Computed values

crystal & case & theory & remark & result \\
\hline
amorphous InGaZnO4 (cooled at 3 K/ps) & O atom (bonded to 2 Ga and 1 Zn; to 1 In, 2 Ga and 1 Zn without the defect; 2.53 Å from the defect) at an O vacancy (charge +2; the missing O was bonded to 1 Ga and 2 Zn; nearest metals Zn at 2.1 Å, Ga at 2.1 Å, Zn at 2.9 Å, In at 2.9 Å and Ga at 3.1 Å) & DFT-r2SCAN & such values missed their lab check; a learned potential made the glass; includes a lasting rearrangement of the glass & ¹⁷O quadrupolar coupling constant C_Q 6.56 MHz; electric-field-gradient (EFG) asymmetry η 0.50 \\
amorphous In-Ga-Zn oxide (In:Ga:Zn = 1:4:1) & O atom (bonded to 1 In, 1 Ga and 1 Zn; 3.45 Å from the defect) at an O vacancy holding two H (charge +2; as one H on metal and a hydroxyl; the missing O was bonded to 1 In, 1 Ga and 1 Zn; nearest metals Ga at 2.1 Å, Zn at 2.2 Å, In at 2.7 Å, Ga at 2.8 Å and Zn at 3.1 Å) & LAK on r2SCAN geometries & such values missed their lab check; a learned potential made the glass & ¹⁷O quadrupolar coupling constant C_Q 5.11 MHz \\